Simulation summary

formula & symmetry & method & r2SCAN average energy separation of spin-split bands at the Fermi level [meV] \\
\hline
Nb12TlTe16 & Cm & r²SCAN with spin-orbit coupling & 6 \\